DFT results

chalcopyrite CuAlSe2 (space group I-42d) by PBEsol+D3(BJ) -> computed widest gap near the Fermi level 0.945 eV, computed gap between filled and empty levels 0.945 eV; vs lab value: band gap = 2.71 eV (chalcopyrite)